Computed values

Task: estimate the RPBE-D3//r2SCAN+rVV10 result for SiH3(NEt2) adsorbed on amorphous Al2O3 with 7.2 OH per nm² (not dissociated, surface concentration 0.90E14 cm-2) (remark: not checked against measurements; one small patch, and a learned potential made the glass; the surface is metastable, as it has a lower form).
Answer: energy of adsorption, negative when adsorption is favorable -1.13 eV

Q: What does rev-vdW-DF2 give for RuF4 on the (0001) surface of ruthenium (remark: this method missed its lab check; some starts fell apart, so it may be short-lived)?
A: The Ead (negative = bound) is -4.07 eV and the E_f [reference phases: Ru(s), HF(g), H2(g)] is 0.00 eV.

Q: What does rev-vdW-DF2 give for SO2 on unpassivated, bare Mo(110) (not dissociated, surface concentration 0.89E14 cm-2) (remark: the same calculation in r2SCAN+rVV10 missed its lab check; at best metastable, as a reacted form is lower in r2SCAN+rVV10)?
A: The energy of adsorption, negative when adsorption is favorable is -3.29 eV.

Q: What does optB88-vdW//rev-vdW-DF2 give for cyclo[C(CH2CH3)(SiH3)CHCHCHCH] adsorbed on Si-terminated CoSi2(111) (remark: the same calculation in rev-vdW-DF2 missed its lab check)?
A: The Ead (negative = bound) is -0.72 eV and the formation energy referenced to gas-phase CH4, SiH4 and H2 is 6.47 eV.

Q: What does ωB97M-V//r2SCAN+rVV10 give for SiH2Cl2 on clean Si0.5Ge0.5(100)-p(2×2) with buckled dimers (not dissociated, surface concentration 0.82E14 cm-2) (remark: the same calculation in r2SCAN+rVV10 missed its lab check; one random arrangement of the alloy; at best metastable, as a reacted form is lower in r2SCAN+rVV10)?
A: The energy of adsorption, negative when adsorption is favorable is -0.60 eV.

Task: estimate the r2SCAN+rVV10 result for MoF6 on the (0001) face of β-Si3N4 with surface densities of 6.0 nm⁻² F and 6.0 nm⁻² NH (not dissociated, surface concentration 0.67E14 cm-2) (remark: not checked against measurements; the gap nearly closes, so it's sensitive to the cell and method).
Answer: energy of adsorption, negative when adsorption is favorable -0.40 eV

Q: What does r2SCAN+rVV10//rev-vdW-DF2 give for SiHI3 adspecies on the Si termination of TaSi2(10-12) (remark: the same calculation in rev-vdW-DF2 missed its lab check)?
A: The Ead (negative = bound) is -0.64 eV and the formation energy referenced to gas-phase HI, SiH4 and H2 is -2.74 eV.

Task: estimate the optB88-vdW//rev-vdW-DF2 result for Al(CH3CH(CH2)CH3)2(dmap) adsorbed on Al-terminated θ-CuAl2(001) (dmap: 1-dimethylamino-2-propoxide) (remark: the same calculation in rev-vdW-DF2 missed its lab check).
Answer: Ead (negative = bound) -1.97 eV and energy of formation from Al(s), CH4(g), H2O(g), NH3(g) and H2(g) 5.76 eV

Task: estimate the optB88-vdW//rev-vdW-DF2 result for Si2H6 on Si-terminated C54 TiSi2(111) with preadsorbed N(CH3)2 (3.7 nm⁻²) (A = 1.36 nm²) (remark: the same calculation in rev-vdW-DF2 missed its lab check on clean surfaces; an adsorbed state may be short-lived; it may split as it lands).
Answer: Ead (negative = bound) -0.45 eV

Q: What does rev-vdW-DF2 give for C2H6 adsorbed on the N termination of epsilon-TaN(10-11) (remark: this method missed its lab check)?
A: The Ead (negative = bound) is -0.58 eV and the E_f (vs. CH4(g), H2(g)) is 0.14 eV.

Task: estimate the rev-vdW-DF2//r2SCAN+rVV10 result for adsorbed Cr(CO)6 on amorphous HfO2 at an OH coverage of 6.7 groups per nm² (not dissociated, surface concentration 0.84E14 cm-2) (remark: not checked against measurements; one small patch, and a learned potential made the glass).
Answer: energy of adsorption, negative when adsorption is favorable -0.57 eV

Q: What does r2SCAN+rVV10 give for 1,2,4-triazole adsorbed on bare β-Mo2N(001) (not dissociated, surface concentration 0.69E14 cm-2) (remark: this method missed its lab check; the surface is metastable, as it has a lower form)?
A: The energy of adsorption, negative when adsorption is favorable is -2.23 eV.